Calculations on tetragonal PtNi₄ (space group I4/m) (-3% uniaxial strain along [110]) with N12 yield a magnetization M of 0.54 μB per atom.

Calculations on CsPH2 (space group Imm2) with GW (G0W0 from r²SCAN) yield a theoretical energy band gap of 4.13 eV.

Calculations on orthorhombic BeZn₂S₃ (space group Imm2) (at 3 GPa) with DFT (LDA) yield a mean atomic volume of 16.3 Å³ per atom.

Calculations on tetragonal BaLaCoS₄ (space group I4mm) with hybrid DFT (HSE06) yield a formation enthalpy of -1.59 eV atom⁻¹.

Calculations on YAu (space group P63/mmc) with hybrid DFT (HSE06) (remark: doubtful) yield an average electron speed at the Fermi level of 5.707 10⁵ m/s.

Calculations on orthorhombic Cs₂Ca₂Br₅Cl (space group Amm2) with DFT (r2SCAN) yield a one-third of the trace of the high-frequency dielectric tensor of 2.841 and a n_avg (long-wavelength limit, mean over directions) of 1.686.

With SCAN, we obtain for cubic RhAl₃ (space group Pm3̄n) a N(E) within ~0.2 eV of E_F of 0.152 states/eV per atom.

With DFT (PBEsol), we obtain for orthorhombic NbTa₅ (space group Cmmm) a mean atomic volume of 17.7 Å³ per atom.

Calculations on trigonal Rh₂Ga₂Ge (space group P3̄m1) with TM (remark: doubtful: the cell isn't fully relaxed) yield a N(E) within ~0.2 eV of E_F of 0.492 states/eV per atom.

With DFT (r2SCAN), we obtain for trigonal Mo₃Cu₂Al₃ (space group P3m1) (on the lattice of Ta3Cu2Al3) a N(E) within ~0.2 eV of E_F of 0.675 states/eV per atom.

With DFT (r2SCAN), we obtain for monoclinic PbSn₂ZnSe₃S (space group Cm) a static dielectric constant κ of 22.0.

With hybrid DFT (HSE06), we obtain for ScInSe2 (space group P63/mmc) (on the lattice of ScInS2) a lowest optical-branch frequency at the BZ center (negative for an imaginary mode) of 49.54 1/cm.